DFT results

Formula & Functional & Remark & Dissociation energy at 0 K [eV] \\
\hline
anion dissociation (BCl2(NiPr2)⁻ → BCl(NiPr2) + Cl⁻, gas phase) & ωB97M-V//ωB97X-D3(BJ) & not checked against measurements; the ion is at best metastable; a dipole-bound anion wouldn't show in this basis & 0.94 \\